r2SCAN molecular dynamics run on (111)-oriented copper with 27.3 × 10¹⁴ hydrogen atoms/cm² added to its bare surface, recoil ejection of H from the surface, 2.684 eV H recoil perpendicular to and away from the surface, outermost site, 3 H–Cu surface bonds, cell area 0.66 nm², 0 K, one run (remark: may be off, as the trajectory didn't conserve energy well) finished: max. H restoring force = 1.97 eV/Å, vertical distance risen by H at the point of strongest force = 0.89 angstrom, trajectory angle to the surface normal upon detachment of the hydrogen = 36 degrees, in-plane Ek of the H recoil as it escapes the surface = 0.11 eV, Ek(slab) when the H gets clear of the surface = 0.06 eV, largest displacement of any substrate atom when the hydrogen atom breaks free of the surface = 0.64 angstrom
r2SCAN molecular dynamics run on clean Si(100)-p(2×2) (buckled dimers) + 3.4 HBr/nm², recoil ejection of H from the surface, single trajectory, H bonded to 1 surface Si atom and 0.62 Å lower than the highest atom, given 3.719 eV of kinetic energy along the outward normal, 1.18 nm² supercell, T = 0 K finished: max. H restoring force = 2.99 eV/Å, vertical distance risen by H at the point of strongest force = 0.53 angstrom, trajectory angle to the surface normal upon detachment of the hydrogen = 27 degrees, in-plane Ek of the H recoil as it escapes the surface = 0.05 eV, Ek(slab) when the H gets clear of the surface = 0.03 eV, largest displacement of any substrate atom when the hydrogen atom breaks free of the surface = 0.07 angstrom